Simulation summary

1. diffusion of the Ge interstitial or interstitialcy along the Σ5 (210)[001] symmetric tilt grain boundary in diamond-cubic Si, Q = 0: DFT (PBEsol) (remark: not checked against measurements) E_seg vs. the same defect in bulk Si (negative = bound) -1.27 eV